Within HSE06, Al3In3P4As2 (P3m1) is found to have a calculated widest gap near the Fermi level of 1.723 eV and a calculated gap between filled and empty levels of 1.723 eV.

ZrTiGe2Te2 (P4mm) was studied in SOGGA, where its calculated band gap equals 0.0 eV.

A (110)-oriented surface of Cu2PtFe (P4mm) (9.5 Å film) was studied in LDA, where its density of states within about 0.2 eV of the Fermi level equals 0.686 states/eV per atom, its spin polarisation near the Fermi level equals -43.26 % and its largest spin moment on one atom equals 2.848 μB.

W4Te3S5 (Pm) was studied in LDA (remark: doubtful: it includes the strain energy of another functional's geometry), where its energy of mixing from WTe2 and WS2 in the Pmn21 structure equals -17.05 meV/atom.

A (010) slab of Rh2Ti (about 8 Å thick) was studied in HSE06, where its density of states within about 0.2 eV of the Fermi level equals 0.474 states/eV per atom.

Within HSE06, Ga2HgS2Se2 (P1) is found to have a calculated widest gap near the Fermi level of 2.162 eV and a calculated gap between filled and empty levels of 2.162 eV.

Within r2SCAN, SnGe9Si2 (P-4m2) is found to have a lattice constant a of 4.036 Å and a lattice constant c of 17.11 Å.

Within r2SCAN, Ca substituting for Lu in Sr2LuBiO6 (C2/m) (1 in 4) is found to have a lattice constant a of 10.21 Å, a lattice constant b of 5.901 Å, a lattice constant c of 5.956 Å, a mean distance from the doped site to its 6 nearest neighbours of 2.263 Å and a change in volume per atom of 0.639 %.

A (101)-oriented surface of Ga2TiZr2 (P4/mbm) (5.0 Å film) was studied in r2SCAN, where its net magnetic moment equals 0.2 μB/atom.

The Al_Ga defect in rocksalt GaN (Fm-3m) (1 in 27) was studied in HSE06, where its calculated widest gap near the Fermi level equals 1.984 eV and its calculated gap between filled and empty levels equals 1.984 eV. Measurements on undoped GaN (wurtzite, P63mc) find a band gap of 3.45 eV (298 K).

Cu4Ca2SiAs3 (P-4m2) was studied in MACE-MPA-0 (machine-learned potential), where its volume equals 18 Å³/atom.

Within optB86b-vdW, a (0001)-oriented surface of Al4CoIr2 (R-3m) (19.9 Å film) is found to have a density of states within about 0.2 eV of the Fermi level of 0.514 states/eV per atom.

Within PBEsol, a (11-20)-oriented surface of HgCdMg2Se4 (P3m1) (6.4 Å film) is found to have an electron affinity of 4.0 eV.

A sheet of MgBi2F12 (P-1) (2 layers) was studied in HSE12s, where its calculated smallest direct gap equals 5.385 eV.

Within WC, Al4GaPt (Fddd) (remark: doubtful) is found to have a density of states within about 0.4 eV of the Fermi level of 0.250 states/eV per atom.

Within r2SCAN, a neutral Sn vacancy (site 2 of 3) in AuSn4Sb3 (Pmn21) (32-atom cell, from the pure elements) (remark: doubtful: it includes the strain energy of another functional's geometry) is found to have a formation energy of 0.9 eV.